According to r2SCANh, zinc tantalate in No. 94 has an E_form of -2.77 eV per atom. At the r2SCAN meta-GGA level, V4RhCr3Ca8O24 in No. 2 shows an E_form of -2.82 eV per atom. According to r2SCAN meta-GGA, Ag3Ge in Pmma (no spin) has an E_form of 0.10 eV per atom. At the r2SCAN meta-GGA level, OsMo4Ta3Hf4 in No. 123 shows an E_form of -0.15 eV per atom. According to optB86b-vdW, Th2P3S in No. 51 has an E_form of -1.45 eV per atom. According to r2SCAN+rVV10, SnGa2Se3 in No. 160 has an E_form of -0.57 eV per atom. At the r2SCAN+rVV10 level, ZnMgGe2As4 in No. 82 shows an E_form of -0.27 eV per atom. According to r2SCAN+rVV10, ZnCdSi2As4 in No. 82 has an E_form of -0.22 eV per atom. According to r2SCAN meta-GGA, CaB2O4 in Pbcn has an E_form of -2.91 eV per atom. Measurements on it find a formation enthalpy of -2030.9 kJ/mol (single crystal, 298 K). At the r2SCAN+rVV10 level, V2CuK2O7 in No. 113 shows an E_form of -2.26 eV per atom. According to r2SCANh, CuAlSiAs2S in C2221 has an E_form of -0.48 eV per atom. According to r2SCAN meta-GGA, W2TiC3 in No. 194 has an E_form of -0.48 eV per atom. At the r2SCAN meta-GGA level, SnGe2O6 in No. 60 shows an E_form of -1.80 eV per atom. According to r2SCAN meta-GGA, technetium monocarbide in No. 109 has an E_form of 0.11 eV per atom. According to HSE06 hybrid DFT, SnTiO3 in No. 148 has an E_form of -2.42 eV per atom. At the r2SCAN+rVV10 level, K2BeSe2 in Ibam shows an E_form of -1.24 eV per atom. At the r2SCAN+rVV10 level, CuRbTeS3 in No. 61 shows an E_form of -0.54 eV per atom. At the r2SCAN meta-GGA level, Th4N4S3 in No. 38 shows an E_form of -2.05 eV per atom. According to r2SCAN meta-GGA, TcReTiTe in No. 129 has an E_form of -0.02 eV per atom. At the r2SCAN meta-GGA level, Cd3Cs2Se3S in No. 5 (spin polarisation off) shows an E_form of -1.06 eV per atom. According to r2SCAN meta-GGA, Pt3ScB in No. 35 has an E_form of -0.90 eV per atom. At the r2SCAN meta-GGA level, Ti8O5N3F8 in Pmmm shows an E_form of -3.12 eV per atom. At the r2SCAN meta-GGA level, GaScO3 in No. 33 shows an E_form of -2.94 eV per atom. At the r2SCANh level, Cu4PbSrO4 in No. 14 shows an E_form of -1.15 eV per atom. According to r2SCAN+rVV10, Nb3Te4 in No. 176 has an E_form of -0.56 eV per atom. At the r2SCAN meta-GGA level, NiCa2N2 in No. 139 shows an E_form of -0.85 eV per atom. According to r2SCAN meta-GGA, WTcSiP in Pmm2 has an E_form of -0.42 eV per atom. At the r2SCAN+rVV10 level, GaLiGe2Si5As2 in No. 1 shows an E_form of -0.17 eV per atom. At the HSE06 hybrid DFT level, LiMg4V3O12 in I-42d shows an E_form of -2.65 eV per atom. At the r2SCAN+U level, NiCs3O3 in No. 2 shows an E_form of -1.27 eV per atom. At the r2SCAN meta-GGA level, aluminium antimonate in No. 60 shows an E_form of -2.30 eV per atom. At the r2SCAN+U level, mariinskite (beryllium chromite) shows an E_form of -2.58 eV per atom.